DFT results

compound, space group, case, method, remark, E_form [eV]
C₄MoTiZr₂, R3m, "neutral C self-interstitial, 32 atoms per supercell, pure elements as reference", DFT-HSE06, doubtful: it includes the strain energy of another functional's geometry, 3.1
AsSc₄Te₄, C2/m, "neutral Te vacancy defect (4-fold site), 27 atoms per supercell, pure elements as reference", PET-MAD-S 1.6 (machine-learned potential), -, 3.5